Computed values

According to WC, L12 Rh3Ta has a D(E) averaged from about 0.4 eV below to about 0.4 eV above E_F of 0.633 states/eV per atom.
At the HSE level, the neutral point defect V_Se (site 6 of 6) in Cd5Se6Te2Zn3 in R3m, #160 (48-atom supercell) shows a computed max. energy gap near E_F of 0.580 eV and a computed gap between the highest occupied and lowest unoccupied levels of 0.580 eV.
According to HSE, Cr substituting for V (6-fold site) in Ta4V9 in R-3m (1 in 36) has a D(E) averaged from about 0.4 eV below to about 0.4 eV above E_F of 0.728 states/eV per atom.
At the HSE level, the point defect Gd_Y in LaRu2Si2Y in P4mm, #99 (1/4 substitution) (remark: doubtful: it includes the strain energy of another functional's geometry) shows a substitution energy E_sub of 0.24 eV.
According to DFT-LDA, Sc6AlGaO in F-43m has a D(E) averaged from about 0.4 eV below to about 0.4 eV above E_F of 0.931 states/eV per atom, a G_H of 50.92 GPa, a polycrystalline Young's modulus (Hill) of 128.1 GPa, a highest Gamma-point phonon wavenumber of the calculated cell of 493.8 cm^-1, a Poisson's ratio (Voigt–Reuss–Hill average) of 0.258 and a longitudinal sound velocity v_l (polycrystalline) of 6.247 km s⁻¹.
According to HISS, the neutral point defect Sb_Se in AgCu2SbSe4 in I-42m, #121 (32-atom supercell) has a D(E) averaged from about 0.4 eV below to about 0.4 eV above E_F of 0.193 states/eV per atom.
At the HSE level, the neutral point defect v_N (next to 3 Hf and 3 Zr) in Hf3N8VZr4 in R-3m, #166 (32-atom supercell) shows a net μ_spin per cell of 3.684 μ_B and a highest spin moment of any atom of 2.118 μ_B.
According to DFT-LDA, the (100) surface of CuGaAl in P4/nmm (16.3 Å film) (remark: doubtful: it includes the strain energy of another functional's geometry) has a surface energy per unit area of 1.34 J m-2.
At the r²SCAN level, Pd5CuSe8 in I-4m2 shows a D(E) averaged from about 0.4 eV below to about 0.4 eV above E_F of 0.468 states/eV per atom.
According to GGA-PBEsol, the (110) surface of Au5Cu4Ge in P4/mmm (4.4 Å film) has a workfunction of 5.04 eV.
According to MACE-MPA-0 (machine-learned potential), RbK2MoSe4 in I-42m has a mean atomic volume of 34.4 Å³ per atom.
At the r²SCAN level, the neutral point defect V_Fe (site 1 of 3) in Fe9LaY2 in R-3m, #166 (relative to the pure elements, supercell of 36 atoms) (remark: doubtful: it includes the strain energy of another functional's geometry) shows a formation enthalpy of 2.03 eV.
At the HSE level, a (100) film of Al2CaZn2 (≈8 Å thick, Al → Ga substitution at the outermost Al sites) (remark: doubtful) shows a D(E) averaged from about 0.2 eV below to about 0.2 eV above E_F of 0.356 states/eV per atom.
At the r2SCAN+D3(BJ)-ATM level, Ba3LaMg4 in P4/mmm, #123 (remark: doubtful: it includes the strain energy of another functional's geometry) shows a ΔE_f of -0.05 eV atom⁻¹.
According to PET-MAD-S 1.6 (machine-learned potential), Cd2LaMg2Sr3 in I4mm, #107 has a bulk modulus B of 25 GPa.
According to HSE, the (010) facet of Al2GaP2Sb in Cm, #8 (6.0 Å thick film) has a computed direct band gap of 1.038 eV.
According to GGA-PBEsol, a (110) film of IO2PbSb (with a thickness of about 11 Å, orientation given in the ordered crystal's own axes) has a VBM depth below vacuum of 5.87 eV.
According to DFT-LDA, Ge7C5 in Cm (remark: doubtful) has a D(E) averaged from about 0.4 eV below to about 0.4 eV above E_F of 0.127 states/eV per atom.
According to MACE-MPA-0 (machine-learned potential), the neutral point defect C_i in N4Ta2Y in Cmcm, #63 (relative to the pure elements, supercell of 42 atoms) has a formation enthalpy of 3.23 eV.
At the r²SCAN level, the neutral point defect Sb_i in Al2As6Ga5Sb in R3m, #160 (relative to the pure elements, supercell of 42 atoms) shows a formation enthalpy of 4.04 eV.
According to MS-PBEl, a neutral As interstitial in Ca8As5P in I-4 (28-atom cell) has a D(E) averaged from about 0.4 eV below to about 0.4 eV above E_F of 0.224 states/eV per atom.
At the GGA-PBEsol level, Au2Mg4Pd in R-3m, #166 (remark: without LO-TO splitting) shows a top zone-centre optical mode of 281 cm^-1.
According to r²SCAN, the point defect Na_Ba (site 3 of 3) in hexagonal perovskite Ba5Nb4O15 (1/5 substitution) has a net μ_spin per cell of 1 μ_B and a highest spin moment of any atom of 0.166 μ_B.
According to r2SCAN+D3(BJ)-ATM, the (100) facet of LaMgNO in Pca21, #29 (5.7 Å thick film) has a computed direct band gap of 1.938 eV.
According to SevenNet-l3i5 (machine-learned potential), GeZr2 in P-62m, #189 has a ΔE_f of -0.71 eV atom⁻¹.
According to r²SCAN, the neutral point defect V_Sb (next to 1 Ga and 3 In) in Al3GaIn4Sb8 in R3m, #160 (relative to the pure elements, supercell of 32 atoms) has a formation enthalpy of 2.56 eV.
At the optB88-vdW level, the (10-10) surface of Pb4Cd2Se5Te in P-3m1 (7.4 Å film) shows a VBM depth below vacuum of 4.90 eV.
At the r²SCAN level, YSi in P21/m shows a lattice parameter a of 4.287 Å, a b-axis length of 3.840 Å, a cell length c of 5.698 Å, a mass per unit volume of 4.470 g/cm3, an average distance from each atom to its closest neighbor of 2.728 Å and an average distance between Y and its 7 nearest neighbours of 3.013 Å. In experiments on YSi (Bf, Cmcm), the density is 4.5 g/cm³.
According to GGA-PBEsol, the (010) surface of BaSrCrO4 in P21/m (11.5 Å film) has a VBM depth below vacuum of 2.93 eV.
According to GGA-PBEsol, Co2Fe5Ni in Pm, #6 has a D(E) averaged from about 0.4 eV below to about 0.4 eV above E_F of 1.015 states/eV per atom, a spin polarization near E_F of -39.08 % and a highest spin moment of any atom of 2.579 μ_B.
According to DFT-LDA, Ga3B2P3Sb2 in R3m has a computed bandgap of 0.00 eV.
At the MEAM (force field) level, CoFe6Mn3Ni6 in I4mm, #107 shows a G_H of 60.13 GPa, a polycrystalline Young's modulus (Hill) of 161.8 GPa, a highest Gamma-point phonon wavenumber of the calculated cell of 289.7 cm^-1, an E_mix (ref. Mn2Fe3Ni3 and Co2Fe3Ni3, both P4mm) of -14.67 meV atom⁻¹, a Poisson's ratio (Voigt–Reuss–Hill average) of 0.345 and a longitudinal sound velocity v_l (polycrystalline) of 5.581 km s⁻¹.